Crystal  Space group  System  Method  Remark  Electron affinity (EA) [eV]  lab value
Ba2BiTaO6  C2/m  (010) face, 12.1 Å thin film  DFT (PBEsol)  -  2.72  -
SnAsSe3  R-3  2D form, 2 layers thick  rev-vdW-DF2  -  4.90  -
aluminum antimonide  -  (110)-oriented film, ~9 Å thick, outermost Sb replaced by As  HSE06@PBE  -  3.80  -
Al2O3  R3m  (11-20) surface, 6.0 Å film  DFT (PBEsol)  -  2.68  Al2O3 (phase not stated): electron affinity = 1.35 eV
ordered GeS0.5Se0.5  -  2D form  DFT (r2SCAN)  -  3.18  -
In2SeS  R3m  sheet, 4 layers  DFT (LDA)  doubtful  5.49  -
TlI  Fm-3m  (001) surface, 3.6 Å film  DFT (PBE)  -  2.60  TlI (Cmcm): electron affinity = 3 eV
HfSSe  P3m1  2D form, 2 layers thick  DFT (PBE)  doubtful  5.29  -
GaBN2  R3m  (11-20) surface, 7.2 Å film  HSE06@PBE  -  2.88  -
K2PdC2  P-3m1  (11-20) face, 5.2 Å thin film  DFT (PBE)  -  0.76  -
Ga2SeS  -  sheet  HSE06@PBE  doubtful  3.66  -
orthorhombic BaI2  Pnma  (001) surface, 21.7 Å film  rSCAN  -  2.23  -